DFT results

## amorphous oxide with a metal composition of In:Ga:Zn = 2:3:1, O atom (bonded to 1 In, 1 Ga and 1 Zn; 3.51 Å from the defect) at interstitial H (charge -1; as H on metal; nearest metals Ga at 1.7 Å, Zn at 1.8 Å, Ga at 2.7 Å, Ga at 3.1 Å and In at 3.2 Å)
HSE06 on r2SCAN geometries results
remark: such values missed their lab check; a learned potential made the glass; usually not the lowest form at this charge
C_Q (e²qQ/h) of ¹⁷O: 6.46 MHz

## gallium zinc oxide (amorphous, 1 Ga per 5 Zn), O atom (bonded to 1 Ga and 3 Zn at 1.86 to 2.16 Å), melt-quench model no. 3, without defects
LAK on r2SCAN geometries results
remark: such values missed their lab check; a learned potential made the glass
C_Q (e²qQ/h) of ¹⁷O: -3.30 MHz

## amorphous In-Zn oxide (In:Zn = 5:1), O atom (bonded to 4 In at 2.09 to 2.28 Å) (the lower in coupling of 2 such), defect-free, quenched sample 5
LAK on r2SCAN geometries results
remark: such values missed their lab check; a learned potential made the glass
C_Q (e²qQ/h) of ¹⁷O: 1.35 MHz

## indium gallium oxide (amorphous, 1 In per 1 Ga), O atom (bonded to 1 In and 2 Ga at 1.83 to 2.13 Å), melt-quench model no. 6, without defects
r2SCAN with semicore states results
remark: such values missed their lab check; a learned potential made the glass
C_Q (e²qQ/h) of ¹⁷O: 4.12 MHz

## amorphous oxide with a metal composition of In:Ga:Zn = 3:2:1, O atom (bonded to 3 In and 1 Ga; 2.65 Å from the defect) at interstitial H (charge +1; as a hydroxyl; nearest metals Ga at 2.4 Å, In at 2.5 Å, In at 2.8 Å, In at 2.9 Å and In at 3.0 Å)
LAK on r2SCAN geometries results
remark: such values missed their lab check; a learned potential made the glass
C_Q (e²qQ/h) of ¹⁷O: -2.67 MHz

## indium gallium oxide (amorphous, 2 In per 1 Ga), O atom (bonded to 2 In and 1 Ga; to 3 In and 1 Ga without the defect; 2.47 Å from the defect) at interstitial H (charge +1; as a hydroxyl; nearest metals In at 2.5 Å, In at 2.6 Å, In at 2.8 Å, Ga at 2.9 Å and In at 3.0 Å)
LAK on r2SCAN geometries results
remark: such values missed their lab check; a learned potential made the glass; includes a lasting rearrangement of the glass
C_Q (e²qQ/h) of ¹⁷O: -2.89 MHz

## amorphous oxide with a metal composition of In:Ga:Zn = 3:1:1, O atom (bonded to 2 In and 1 Ga; 3.24 Å from the defect) at an O vacancy (charge 0; the missing O was bonded to 4 In; nearest metals In at 1.8 Å, In at 2.1 Å, In at 2.4 Å, In at 2.6 Å and In at 3.8 Å)
HSE06 on r2SCAN geometries results
remark: such values missed their lab check; a learned potential made the glass
C_Q (e²qQ/h) of ¹⁷O: 4.69 MHz

## amorphous oxide with a metal composition of In:Ga:Zn = 2:1:2, O atom (bonded to 3 In and 1 Zn; 3.31 Å from the defect) at interstitial H (charge -1; as H on metal; nearest metals Zn at 1.6 Å, In at 1.9 Å, Ga at 3.4 Å, Zn at 3.5 Å and Zn at 3.5 Å)
LAK on r2SCAN geometries results
remark: such values missed their lab check; a learned potential made the glass; usually not the lowest form at this charge
C_Q (e²qQ/h) of ¹⁷O: -2.46 MHz

## indium gallium oxide (amorphous, 1 In per 2 Ga), O atom (bonded to 2 In and 1 Ga at 1.89 to 2.13 Å), melt-quench model no. 5, without defects
LAK on r2SCAN geometries results
remark: such values missed their lab check; a learned potential made the glass
C_Q (e²qQ/h) of ¹⁷O: 3.98 MHz

## indium zinc oxide (amorphous, 1 In per 2 Zn), O atom (bonded to 1 In and 3 Zn; 3.81 Å from the defect) at interstitial H (charge -1; as a hydroxyl; nearest metals Zn at 2.5 Å, In at 2.8 Å, Zn at 2.9 Å, Zn at 3.1 Å and In at 3.1 Å)
HSE06 on r2SCAN geometries results
remark: such values missed their lab check; a learned potential made the glass; it may ionize in a larger cell; metals trap two of the electrons, and in HSE06 such forms are almost never as stable as charge +1
C_Q (e²qQ/h) of ¹⁷O: 4.00 MHz

## amorphous oxide with a metal composition of In:Ga:Zn = 5:1:6, O atom (bonded to 2 In and 1 Ga; 3.07 Å from the defect) at an O vacancy (charge 0; the missing O was bonded to 2 In and 2 Zn; nearest metals In at 1.8 Å, In at 1.9 Å, Zn at 2.0 Å, Zn at 2.6 Å and Ga at 3.7 Å)
r²SCAN results
remark: such values missed their lab check; a learned potential made the glass
C_Q (e²qQ/h) of ¹⁷O: 4.62 MHz
η (EFG): 0.44

## amorphous oxide with a metal composition of In:Ga:Zn = 2:1:3, O atom (bonded to 1 In, 1 Ga and 1 Zn; 3.95 Å from the defect) at an O vacancy holding one H (charge -1; as H on metal; the missing O was bonded to 2 In and 2 Zn; nearest metals In at 2.2 Å, In at 2.3 Å, Zn at 2.4 Å, Ga at 2.9 Å and Zn at 3.0 Å)
r²SCAN results
remark: such values missed their lab check; a learned potential made the glass; it may ionize in a larger cell; metals trap two of the electrons, and in HSE06 such forms are almost never as stable as charge +1
C_Q (e²qQ/h) of ¹⁷O: 4.73 MHz
η (EFG): 0.60